DFT results

When interstitial Au in zinc-blende GaAs (μi = μi(pure element) for every species) is calculated with HSE06 (remark: a lower state may be missing; not checked against measurements), the ΔHf (EF = E_VBM + Eg/2) is 2.53 eV, the stable charge state q at midgap EF is 1 e, the formation energy (charge +1, Fermi level at VBM) is 1.85 eV and the formation energy (charge -1, Fermi level at VBM) is 4.31 eV.
When interstitial Na in 3C-SiC (space group F-43m) (with the pure elements as reservoirs) is calculated with HSE06 (remark: a lower state may be missing; not checked against measurements), the ΔHf (EF = E_VBM + Eg/2) is 6.46 eV, the stable charge state q at midgap EF is 1 e and the formation energy (charge +1, Fermi level at VBM) is 5.35 eV.
When interstitial Al in ordered Hf0.5Zr0.5O2 (space group P21) (ordered alloy, chemical potentials referenced to the elemental phases) is calculated with HSE06 (remark: a lower state may be missing; not checked against measurements), the ΔHf (EF = E_VBM + Eg/2) is -0.38 eV, the stable charge state q at midgap EF is 3 e, the formation energy (charge +3, Fermi level at VBM) is -8.99 eV, the formation energy (charge +2, Fermi level at VBM) is -4.49 eV, the formation energy (charge +1, Fermi level at VBM) is 0.16 eV and the formation energy (charge 0, Fermi level at VBM) is 4.97 eV.
When Hf incorporated on the Si sublattice in zinc-blende Ge0.5Si0.5 (space group F-43m) (μi = μi(pure element) for every species) is calculated with HSE06 (remark: a hybrid suits this metal reservoir poorly; not checked against measurements), the ΔHf (EF = E_VBM + Eg/2) is 2.35 eV, the stable charge state q at midgap EF is 0.00 e, the formation energy (charge +2, Fermi level at VBM) is 2.26 eV, the formation energy (charge +1, Fermi level at VBM) is 2.29 eV and the formation energy (charge 0, Fermi level at VBM) is 2.35 eV.
We ran r2SCAN with HSE06 band edges on O incorporated on the N sublattice in anosovite-type Ta3N5 (occupying 8f with 3 Ta neighbours averaging 2.01 Å, pure elements as chemical-potential references) (remark: not checked against measurements) and found that its ΔHf (EF = E_VBM + Eg/2) is -3.51 eV and its stable charge state q at midgap EF is 1 e.
When Hf incorporated on the Ga sublattice in zinc-blende GaSb (μi = μi(pure element) for every species) is calculated with r2SCAN+rVV10 with HSE06 band edges (remark: an unsure finite-size correction; not checked against measurements), the ΔHf (EF = E_VBM + Eg/2) is 1.47 eV and the stable charge state q at midgap EF is 1 e.
When Ge on Ta's site in ferroelectric LiTaO3 (space group R3c) (in the growth that favours it most, with chemical potentials relative to the elements of -3.27 eV for Ge and -8.33 eV for Ta) is calculated with r2SCAN with HSE06 band edges (remark: not checked against measurements), the ΔHf (EF = E_VBM + Eg/2) is 0.77 eV.
We ran rev-vdW-DF2 with HSE06 band edges on interstitial F in cubic SrTiO3 (space group Pm-3m) (with the pure elements as reservoirs) (remark: a lower state may be missing; not checked against measurements) and found that its ΔHf (EF = E_VBM + Eg/2) is -0.72 eV and its stable charge state q at midgap EF is 1 e.
When interstitial Ta in α-Si3N4 (space group P31c) (with the pure elements as reservoirs) is calculated with HSE06 (remark: a lower state may be missing; a hybrid suits this metal reservoir poorly; not checked against measurements), the ΔHf (EF = E_VBM + Eg/2) is 5.41 eV, the stable charge state q at midgap EF is 1 e, the formation energy (charge +3, Fermi level at VBM) is -2.42 eV, the formation energy (charge +2, Fermi level at VBM) is -0.38 eV, the formation energy (charge +1, Fermi level at VBM) is 2.35 eV and the formation energy (charge -1, Fermi level at VBM) is 11.65 eV.
We ran rev-vdW-DF2 with HSE06 band edges on interstitial B in α-Al2O3 (μi = μi(pure element) for every species) (remark: a lower state may be missing; an unsure finite-size correction; not checked against measurements) and found that its ΔHf (EF = E_VBM + Eg/2) is 3.62 eV and its stable charge state q at midgap EF is 3 e.
When Ir on Ga's site in β-Ga2O3 (space group C2/m) (on the 4i site with 6 O neighbours at a mean 2.00 Å, with the pure elements as reservoirs) is calculated with HSE06 (remark: a hybrid suits this metal reservoir poorly; not checked against measurements), the ΔHf (EF = E_VBM + Eg/2) is 3.28 eV, the stable charge state q at midgap EF is 1 e, the formation energy (charge +2, Fermi level at VBM) is 0.11 eV, the formation energy (charge +1, Fermi level at VBM) is 1.17 eV and the formation energy (charge 0, Fermi level at VBM) is 3.49 eV.
We ran r2SCAN with HSE06 band edges on interstitial N in monoclinic ZrO2 (space group P21/c) (optimal growth conditions for doping, N at -1.03 eV on a chemical-potential scale where the pure element is 0) (remark: a lower state may be missing; not checked against measurements) and found that its ΔHf (EF = E_VBM + Eg/2) is 5.36 eV.
We ran r2SCAN with HSE06 band edges on Zr incorporated on the In sublattice in ZnInGaO4 (space group R3m) (μi = μi(pure element) for every species) (remark: not checked against measurements) and found that its ΔHf (EF = E_VBM + Eg/2) is -5.83 eV and its stable charge state q at midgap EF is 1 e.
We ran rev-vdW-DF2 with HSE06 band edges on Zr incorporated on the Nb sublattice in ferroelectric LiNbO3 (space group R3c) (μi = μi(pure element) for every species) (remark: not checked against measurements) and found that its ΔHf (EF = E_VBM + Eg/2) is -0.55 eV and its stable charge state q at midgap EF is -1 e.
When F incorporated on the O sublattice in paratellurite (TeO2) (μi = μi(pure element) for every species) is calculated with rev-vdW-DF2 with HSE06 band edges (remark: not checked against measurements), the ΔHf (EF = E_VBM + Eg/2) is -0.91 eV and the stable charge state q at midgap EF is 1 e.
When Ru incorporated on the Y sublattice in cubic Y2O3 (space group Ia-3) (site 8a, first shell 6 × O at 2.28 Å on average, μi = μi(elemental)) is calculated with rev-vdW-DF2 with HSE06 band edges (remark: not checked against measurements), the ΔHf (EF = E_VBM + Eg/2) is 8.38 eV and the stable charge state q at midgap EF is 1 e.
We ran r2SCAN+rVV10 with HSE06 band edges on Hf incorporated on the Mo sublattice in 2H-MoS2 (μi = μi(pure element) for every species) (remark: not checked against measurements) and found that its ΔHf (EF = E_VBM + Eg/2) is -1.11 eV and its stable charge state q at midgap EF is -1 e.
We ran r2SCAN with HSE06 band edges on Cl incorporated on the N sublattice in ordered Sc0.125Al0.875N (space group Cm) (ordered-alloy cell, site 2a, Al coordination number 4, mean distance to these Al atoms 1.94 Å, with elemental reference states as the atomic chemical potentials) (remark: not converged with the cell's size; not checked against measurements) and found that its ΔHf (EF = E_VBM + Eg/2) is 2.05 eV and its stable charge state q at midgap EF is 2 e.
When Zr incorporated on the Ge sublattice in tetragonal GeO2 (μi = μi(pure element) for every species) is calculated with HSE06 (remark: a hybrid suits this metal reservoir poorly; not checked against measurements), the ΔHf (EF = E_VBM + Eg/2) is -4.33 eV, the stable charge state q at midgap EF is 0.00 e and the formation energy (charge 0, Fermi level at VBM) is -4.33 eV.
When interstitial N in Dy2O3 (space group Ia-3) (μi = μi(pure element) for every species) is calculated with rev-vdW-DF2 with HSE06 band edges (remark: a lower state may be missing; the guest's 4f shell is frozen; not checked against measurements), the ΔHf (EF = E_VBM + Eg/2) is 3.81 eV and the stable charge state q at midgap EF is 0.00 e.
We ran r2SCAN with HSE06 band edges on Pb incorporated on the Ga sublattice in CuAu-ordered Ga0.5Al0.5As (space group P-4m2) (ordered alloy, chemical potentials referenced to the elemental phases) (remark: not checked against measurements) and found that its ΔHf (EF = E_VBM + Eg/2) is 1.67 eV and its stable charge state q at midgap EF is 1 e.
We ran rev-vdW-DF2 with HSE06 band edges on Ta incorporated on the Zn sublattice in cubic ZnSe (μi = μi(pure element) for every species) (remark: not checked against measurements) and found that its ΔHf (EF = E_VBM + Eg/2) is 2.61 eV and its stable charge state q at midgap EF is 1 e.
We ran rev-vdW-DF2 with HSE06 band edges on La incorporated on the Ti sublattice in rhombohedral BaTiO3 (space group R3m) (μi = μi(pure element) for every species) (remark: not checked against measurements) and found that its ΔHf (EF = E_VBM + Eg/2) is 2.62 eV and its stable charge state q at midgap EF is -1 e.
When Nb incorporated on the Hf sublattice in HfO2 (space group Pca21) (μi = μi(pure element) for every species) is calculated with rev-vdW-DF2 with HSE06 band edges (remark: not checked against measurements), the ΔHf (EF = E_VBM + Eg/2) is 2.49 eV and the stable charge state q at midgap EF is 1 e.